Calculated properties

Task: estimate the r²SCAN result for the He interstitial in Ga1 Hf3 N2 (P6₃/mmc, #194).
Answer: binding energy of one added He atom -2.25 eV, volume that one added He atom takes up 6.1 Å³ and change of the cell's net moment with one He atom added 0.00 μB